Relaxed structures from a DFT study of interstitial H in amorphous In2O3 (in cells of 150 atoms)

They can include metastable forms and reference structures, such as a clean host or a free molecule. Learned potentials proposed many of the starting structures, and made any amorphous part.

A periodic cell (HIn60O90, charge -1), relaxed in r2SCAN:
151
Lattice="12.4864 0 0 0 12.4864 0 0 0 12.4864" pbc="T T T"
O 1.823 10.773 0.089
In 8.262 3.061 0.201
O 6.211 3.953 0.287
In 11.193 4.826 0.349
O 7.036 1.197 0.392
O 8.992 5.135 0.399
In 2.491 0.339 0.477
O 4.574 12.435 0.565
O 3.307 4.636 0.678
In 2.672 6.59 0.832
O 11.077 6.907 0.921
O 6.707 7.207 0.94
In 11.7 1.633 0.956
O 9.636 12.308 1.044
In 5.105 2.124 1.098
In 8.872 7.128 1.212
O 1.28 8.06 1.178
In 10.62 10.511 1.637
O 12.26 3.63 1.691
O 3.892 9.818 1.713
In 5.973 5.41 1.851
In 5.634 8.744 1.912
O 2.994 1.912 1.994
O 9.102 9.054 1.965
O 6.816 11.096 2.135
O 8.504 2.744 2.224
O 4.374 6.864 2.203
In 7.887 0.642 2.294
In 1.814 9.912 2.255
O 12.146 0.622 2.637
In 2.918 3.928 2.592
In 12.399 7.329 2.633
O 12.216 9.576 2.647
O 2.438 11.915 2.572
In 4.659 11.725 2.699
O 5.033 3.782 2.796
O 5.778 1.106 2.92
O 1.707 5.796 2.871
O 7.768 5.824 2.974
O 10.792 5.756 3.286
In 1.56 1.064 3.567
In 8.322 10.068 3.634
In 9 4.165 3.705
In 12.327 4.301 3.68
O 10.243 11.131 3.723
O 6.621 8.69 3.796
O 2.407 8.67 3.884
O 1.641 3.219 4.068
In 3.329 6.85 4.067
O 8.58 0.725 4.234
In 10.674 0.755 4.248
In 5.983 2.588 4.375
O 10.688 3.034 4.391
O 12.376 7.737 4.713
O 4.578 11.064 4.7
In 7.136 6.763 4.805
In 11.593 9.813 4.754
O 5.152 6.265 4.92
O 9.682 8.629 4.888
O 0.017 1.263 5.186
O 7.681 3.439 5.152
In 10.598 6.675 5.231
O 0.807 10.94 5.158
O 2.799 1.038 5.418
O 8.828 5.718 5.6
In 5.9 9.681 5.635
O 7.804 10.776 5.605
O 4.667 3.486 5.682
O 12.095 5.024 5.72
O 2.566 5.7 5.726
In 2.39 9.632 5.697
In 2.619 3.167 5.948
O 6.034 1.111 6.01
In 8.065 0.651 6.294
O 4.173 8.629 6.259
In 11.499 2.919 6.413
In 4.438 12.343 6.424
In 1.144 0.122 6.454
O 10.217 1.007 6.54
In 0.847 6.601 6.502
O 7.185 8.079 6.502
In 8.99 9.374 6.716
In 4.411 5.715 6.83
O 10.927 10.346 6.962
In 8.296 4.353 7.139
O 2.748 11.217 7.093
O 0.969 2.848 7.214
O 11.193 7.347 7.2
O 1.354 8.511 7.17
O 6.376 5.302 7.489
In 5.374 2.742 7.558
O 5.612 10.712 7.57
O 7.595 2.456 7.715
O 3.51 3.985 7.82
O 10.436 3.951 7.969
O 4.058 1.073 8.139
In 12.098 9.042 8.229
In 10.632 12.179 8.176
In 4.368 9.04 8.312
O 8.327 12.293 8.311
O 0.413 0.155 8.385
In 7.078 7.111 8.401
O 3.942 6.986 8.504
O 0.822 5.946 8.635
O 8.798 5.971 8.715
O 8.558 9.157 8.7
In 1.672 4.03 8.776
In 11.008 6.049 8.796
In 2.309 11.425 9.07
In 7.069 10.733 9.167
O 0.745 10.21 9.445
O 6.126 8.644 9.48
In 7.554 1.564 9.603
O 10.735 1.184 9.731
O 5.709 2.742 9.677
O 11.278 7.926 9.939
O 3.711 10.16 9.931
O 10.644 10.915 9.922
In 10.53 3.194 10.039
In 2.542 6.794 9.988
In 4.38 1.102 10.208
O 0.406 3.203 10.21
In 0.375 1.121 10.336
O 6.118 12.401 10.296
O 2.978 4.755 10.418
O 8.404 3.386 10.539
O 6.373 5.865 10.491
O 2.398 0.34 10.592
In 9.579 9.162 10.594
O 10.697 5.196 10.695
In 8.485 5.55 10.807
In 5.025 4.27 10.99
O 1.595 8.284 11.013
H 8.483 0.991 11.071
O 8.15 10.777 11.165
In 0.117 10.555 11.316
In 9.796 12.279 11.346
In 6.171 7.763 11.421
O 8.48 7.612 11.474
O 3.972 7.389 11.739
O 3.951 2.459 11.756
In 12.33 7.563 11.847
In 3.436 9.495 11.914
O 11.892 12.443 11.909
In 1.834 3.722 11.951
O 10.459 2.762 12.233
O 0.764 5.597 12.181
O 11.124 9.494 12.276
O 5.637 9.619 12.283
In 6.493 11.579 12.337
O 1.096 1.827 12.413

A periodic cell (HIn60O90, charge -1), relaxed in HSE06:
151
Lattice="12.4864 0 0 0 12.4864 0 0 0 12.4864" pbc="T T T"
O 1.845 10.769 0.093
In 8.267 3.052 0.221
O 6.206 3.903 0.326
In 11.174 4.84 0.344
O 7.056 1.175 0.409
O 8.979 5.149 0.393
In 2.508 0.334 0.489
O 4.584 12.41 0.587
O 3.276 4.616 0.655
In 2.669 6.57 0.848
In 11.742 1.659 0.932
O 11.066 6.921 0.879
O 6.726 7.173 0.942
O 9.649 12.268 1.026
In 5.124 2.084 1.107
In 8.884 7.173 1.1
O 1.289 8.036 1.204
In 10.628 10.496 1.633
O 12.261 3.656 1.671
O 3.906 9.804 1.722
In 5.984 5.372 1.854
In 5.596 8.668 1.908
O 9.12 9.038 1.949
O 3.002 1.886 2.008
O 6.852 11.125 2.128
O 8.521 2.724 2.229
O 4.382 6.818 2.203
In 7.899 0.632 2.31
In 1.84 9.888 2.279
O 12.164 0.669 2.62
In 2.909 3.901 2.565
In 12.383 7.331 2.63
O 12.236 9.573 2.631
O 2.443 11.898 2.581
In 4.68 11.707 2.702
O 5.006 3.773 2.813
O 5.787 1.105 2.936
O 1.754 5.774 2.866
O 7.698 5.701 3.049
O 10.876 5.81 3.27
In 1.577 1.056 3.572
In 8.312 10.04 3.591
In 12.323 4.299 3.667
O 10.265 11.108 3.704
In 8.95 4.089 3.764
O 6.604 8.654 3.755
O 2.459 8.67 3.91
O 1.638 3.217 4.056
In 3.314 6.817 4.069
O 8.64 0.695 4.235
In 10.708 0.737 4.225
In 5.921 2.586 4.388
O 10.696 3.048 4.385
O 12.394 7.74 4.713
In 11.606 9.795 4.732
O 4.612 11.093 4.701
In 7.104 6.741 4.804
O 9.726 8.615 4.884
O 5.119 6.29 4.961
O 0.021 1.235 5.178
O 7.713 3.239 5.222
In 10.599 6.665 5.222
O 0.807 10.906 5.185
O 2.795 1.05 5.434
O 7.772 10.708 5.505
O 8.831 5.647 5.559
In 5.9 9.676 5.606
O 4.659 3.502 5.707
O 12.09 5.026 5.708
In 2.379 9.603 5.734
O 2.555 5.715 5.758
In 2.609 3.188 5.936
O 6.02 1.14 6.048
In 8.103 1.004 6.27
O 4.187 8.672 6.296
In 1.151 0.106 6.445
In 11.502 2.947 6.411
O 7.229 8.087 6.442
In 4.457 12.327 6.439
In 0.828 6.601 6.51
O 10.236 1.103 6.567
In 8.986 9.44 6.65
In 4.401 5.742 6.87
O 10.907 10.375 6.973
O 2.752 11.218 7.097
O 0.964 2.889 7.195
In 8.288 4.422 7.198
O 11.192 7.323 7.199
O 1.314 8.51 7.18
O 6.404 5.431 7.468
In 5.325 2.723 7.577
O 5.638 10.704 7.578
O 7.559 2.562 7.782
O 3.505 3.993 7.823
O 10.43 3.974 7.982
O 4.067 1.055 8.148
In 12.065 9.055 8.218
In 10.594 12.217 8.169
In 4.407 9.045 8.336
O 8.306 12.396 8.268
O 0.412 0.154 8.363
In 7.163 7.22 8.351
O 3.893 7.014 8.513
O 0.812 5.939 8.644
O 8.546 9.198 8.641
O 8.795 5.998 8.736
In 1.669 4.041 8.768
In 11.014 6.05 8.81
In 7.099 10.804 9.131
In 2.281 11.385 9.066
O 6.146 8.622 9.488
O 0.695 10.218 9.461
In 7.529 1.578 9.626
O 10.754 1.202 9.729
O 5.68 2.734 9.685
O 11.255 7.938 9.927
O 3.686 10.137 9.932
O 10.596 10.944 9.902
In 10.52 3.193 10.046
In 2.533 6.788 10.006
In 4.37 1.08 10.211
O 0.425 3.188 10.198
In 0.386 1.114 10.307
O 6.116 12.407 10.312
O 2.971 4.747 10.422
O 2.393 0.315 10.57
O 8.4 3.375 10.567
O 6.345 5.813 10.587
In 9.564 9.184 10.551
O 10.672 5.186 10.689
In 8.451 5.533 10.804
In 5.005 4.229 11.034
O 1.581 8.273 11.015
H 8.496 0.989 11.07
O 8.135 10.779 11.131
In 0.136 10.567 11.343
O 8.473 7.621 11.428
In 6.149 7.736 11.418
In 9.806 12.279 11.352
O 3.977 2.414 11.775
O 3.953 7.399 11.765
In 12.322 7.569 11.83
In 1.795 3.738 11.933
In 3.445 9.494 11.919
O 11.912 12.458 11.881
O 10.463 2.769 12.243
O 0.739 5.6 12.164
O 11.127 9.511 12.255
O 5.643 9.59 12.299
In 6.508 11.556 12.346
O 1.129 1.828 12.406

A periodic cell (HIn60O90, charge -1), relaxed in r2SCAN:
151
Lattice="12.4864 0 0 0 12.4864 0 0 0 12.4864" pbc="T T T"
O 1.721 10.812 0.123
In 8.294 3.146 0.279
In 11.235 4.91 0.314
O 6.203 3.896 0.368
In 2.566 0.306 0.526
O 9.027 5.189 0.456
O 4.686 0.039 0.573
O 3.306 4.609 0.753
In 11.824 1.674 0.87
In 2.683 6.576 0.901
O 11.135 6.974 0.933
O 6.714 7.18 0.938
O 9.833 12.285 1.107
In 4.975 2.261 1.173
In 8.895 7.155 1.22
O 1.336 8.113 1.174
O 12.41 3.715 1.59
O 3.89 9.858 1.672
In 10.721 10.478 1.703
In 5.996 5.42 1.909
In 5.592 8.704 1.877
O 9.153 9.065 1.956
O 6.871 11.162 2.05
O 2.999 1.938 2.07
In 7.977 0.637 2.183
O 8.313 2.794 2.29
O 4.377 6.871 2.258
In 1.838 9.952 2.294
O 12.219 0.682 2.59
O 2.506 11.942 2.589
In 2.881 3.972 2.68
In 12.447 7.349 2.693
O 12.275 9.558 2.733
In 4.751 11.759 2.674
O 5.885 1.174 2.779
O 5.003 3.833 2.867
O 1.713 5.857 2.911
O 7.776 5.825 3.032
O 10.826 5.818 3.311
In 1.576 1.046 3.642
In 8.332 10.049 3.583
In 12.312 4.323 3.667
O 6.599 8.684 3.728
In 8.999 4.179 3.772
O 10.287 11.124 3.752
O 2.415 8.714 3.913
O 8.627 0.729 4.136
O 1.602 3.228 4.104
In 10.703 0.753 4.207
In 3.378 6.922 4.164
In 6.044 2.599 4.341
O 10.707 3.038 4.321
O 4.543 11.098 4.65
O 12.405 7.758 4.793
In 11.592 9.821 4.845
In 7.171 6.796 4.854
O 5.194 6.267 4.961
O 9.676 8.686 4.989
O 12.479 1.242 5.204
O 7.751 3.341 5.238
O 0.791 10.994 5.224
In 10.606 6.719 5.305
O 7.67 10.834 5.387
O 2.746 1.055 5.496
In 5.848 9.691 5.548
O 8.853 5.694 5.627
O 4.708 3.473 5.671
O 12.076 5.014 5.728
O 2.601 5.699 5.752
In 2.317 9.646 5.757
O 6.024 1.075 5.899
In 2.635 3.216 5.965
In 8.057 0.685 6.196
O 4.127 8.619 6.189
In 11.491 2.906 6.42
O 7.194 8.209 6.449
In 4.4 12.339 6.381
O 10.153 1.065 6.536
In 1.049 0.175 6.608
In 0.871 6.552 6.575
In 8.918 9.722 6.723
In 4.483 5.656 6.869
O 10.97 10.373 7.008
O 2.663 11.29 7.14
O 0.971 2.898 7.18
In 8.322 4.296 7.198
O 11.306 7.274 7.274
O 1.4 8.491 7.279
In 5.385 2.675 7.53
O 6.502 5.428 7.464
O 5.54 10.648 7.549
O 7.544 2.363 7.774
O 3.56 3.968 7.826
O 8.392 11.753 7.845
O 10.413 3.855 8.026
O 4.175 1.009 8.114
In 10.481 12.231 8.246
In 7.347 7.228 8.307
In 4.472 8.861 8.257
In 12.109 9.05 8.267
O 12.477 0.536 8.394
O 3.904 6.9 8.524
O 0.867 5.843 8.691
O 8.643 9.038 8.671
O 8.883 5.923 8.753
In 1.713 3.891 8.864
In 11.09 5.996 8.88
In 7.031 10.706 9.127
In 2.538 11.152 9.149
O 0.639 10.523 9.33
O 6.215 8.594 9.446
H 2.335 2.207 9.553
O 5.654 2.825 9.679
O 9.579 1.15 9.808
In 7.494 1.72 9.784
In 2.481 6.767 10.019
O 11.326 7.96 9.986
O 3.892 9.929 9.972
O 10.567 10.989 10.019
In 10.475 3.097 10.11
O 6.18 -0.001 10.214
In 0.763 1.236 10.248
In 4.342 1.175 10.178
O 0.135 3.241 10.287
O 2.967 4.759 10.489
O 8.348 3.458 10.649
O 6.375 5.835 10.61
In 9.596 9.18 10.586
O 2.571 0.062 10.668
O 10.654 5.178 10.74
In 8.492 5.6 10.839
O 1.602 8.429 10.877
In 5.004 4.298 11.043
O 8.104 10.79 11.104
In 0.018 10.809 11.242
In 6.144 7.752 11.403
O 8.496 7.659 11.501
In 9.615 12.344 11.496
O 11.827 0.284 11.604
O 3.988 2.462 11.792
O 3.929 7.361 11.786
In 12.408 7.741 11.91
In 1.791 3.797 12.019
In 3.341 9.441 11.955
O 0.844 5.733 12.132
O 10.43 2.789 12.315
O 5.625 9.593 12.282
O 11.204 9.599 12.296
In 6.474 11.552 12.285
O 1.256 1.821 12.373
O 7.661 0.994 12.459

A periodic cell (HIn60O90, charge -1), relaxed in HSE06:
151
Lattice="12.4864 0 0 0 12.4864 0 0 0 12.4864" pbc="T T T"
O 1.741 10.81 0.101
In 8.302 3.142 0.288
In 11.224 4.919 0.309
O 6.206 3.871 0.393
O 9.018 5.202 0.449
In 2.574 0.298 0.521
O 4.687 0.021 0.589
O 3.279 4.596 0.733
In 11.848 1.705 0.852
In 2.686 6.566 0.89
O 11.13 6.98 0.902
O 6.734 7.172 0.948
In 8.91 7.193 1.131
O 9.837 12.245 1.097
In 4.976 2.244 1.183
O 1.34 8.089 1.193
O 12.377 3.728 1.597
O 3.9 9.843 1.675
In 10.725 10.458 1.703
In 6.002 5.4 1.905
In 5.575 8.663 1.881
O 9.168 9.049 1.963
O 6.89 11.185 2.047
O 2.999 1.923 2.068
In 7.988 0.627 2.2
O 4.384 6.839 2.249
O 8.365 2.764 2.28
In 1.859 9.93 2.306
O 12.222 0.731 2.578
O 2.499 11.93 2.582
In 2.869 3.955 2.654
In 12.442 7.343 2.689
O 12.292 9.557 2.723
In 4.765 11.748 2.672
O 5.89 1.179 2.786
O 4.979 3.825 2.865
O 1.745 5.848 2.9
O 7.716 5.743 3.088
O 10.888 5.855 3.303
In 1.582 1.044 3.633
In 8.339 10.014 3.581
In 12.296 4.31 3.668
O 6.591 8.672 3.716
O 10.305 11.111 3.743
In 8.955 4.128 3.798
O 2.457 8.72 3.938
O 8.665 0.722 4.149
O 1.6 3.229 4.092
In 3.346 6.89 4.138
In 10.725 0.748 4.183
O 10.694 3.05 4.336
In 5.999 2.587 4.351
O 4.59 11.131 4.651
O 12.409 7.759 4.788
In 11.602 9.809 4.834
In 7.137 6.769 4.863
O 5.151 6.307 4.992
O 9.705 8.688 4.997
O 12.478 1.218 5.191
O 7.724 3.291 5.256
In 10.605 6.714 5.29
O 0.792 10.957 5.257
O 7.678 10.801 5.36
O 2.736 1.05 5.495
In 5.859 9.696 5.544
O 8.854 5.673 5.609
O 4.685 3.46 5.675
O 12.069 5.009 5.721
O 2.583 5.719 5.76
In 2.313 9.622 5.79
O 6.032 1.081 5.917
In 2.617 3.212 5.958
In 8.083 0.791 6.202
O 4.143 8.686 6.243
In 11.478 2.92 6.423
O 7.214 8.206 6.422
In 4.41 12.338 6.393
In 1.052 0.159 6.59
O 10.174 1.115 6.578
In 0.849 6.544 6.573
In 8.928 9.752 6.698
In 4.456 5.684 6.885
O 10.966 10.377 7.025
O 0.954 2.9 7.17
In 8.307 4.329 7.207
O 2.67 11.293 7.158
O 11.291 7.251 7.27
O 1.365 8.476 7.276
O 6.497 5.472 7.441
In 5.369 2.688 7.528
O 5.582 10.663 7.565
O 7.533 2.412 7.787
O 3.538 3.987 7.806
O 8.408 11.799 7.81
O 10.396 3.878 8.031
O 4.187 1.029 8.104
In 7.361 7.267 8.28
In 4.507 8.895 8.286
In 12.088 9.036 8.255
In 10.486 12.242 8.252
O 0.037 0.464 8.403
O 3.905 6.935 8.523
O 8.635 9.088 8.647
O 0.861 5.833 8.688
In 1.701 3.891 8.848
O 8.858 5.946 8.762
In 11.074 5.994 8.881
In 7.067 10.751 9.108
In 2.482 11.133 9.157
O 0.624 10.442 9.387
O 6.235 8.585 9.457
H 2.341 2.242 9.575
O 5.644 2.838 9.666
O 9.568 1.164 9.821
In 7.488 1.746 9.778
In 2.491 6.754 9.995
O 11.309 7.964 9.977
O 3.858 9.935 9.972
O 10.551 11.02 10.038
In 10.463 3.104 10.112
O 6.199 0.03 10.216
In 0.771 1.243 10.239
In 4.352 1.17 10.162
O 0.116 3.225 10.261
O 2.971 4.759 10.483
O 2.571 0.075 10.634
In 9.594 9.198 10.559
O 8.339 3.457 10.669
O 10.633 5.176 10.731
O 6.361 5.817 10.672
In 8.471 5.594 10.834
O 1.623 8.364 10.904
In 5.003 4.273 11.062
O 8.095 10.802 11.087
In 12.484 10.834 11.265
In 6.138 7.749 11.409
O 8.5 7.67 11.471
In 9.602 12.36 11.506
O 11.84 0.306 11.6
O 4.033 2.436 11.791
O 3.944 7.37 11.811
In 12.409 7.739 11.899
In 1.777 3.811 11.988
In 3.345 9.431 11.952
O 0.815 5.711 12.135
O 10.435 2.799 12.311
O 5.636 9.587 12.295
O 11.214 9.595 12.292
In 6.485 11.546 12.297
O 1.28 1.836 12.364
O 7.678 0.981 12.484
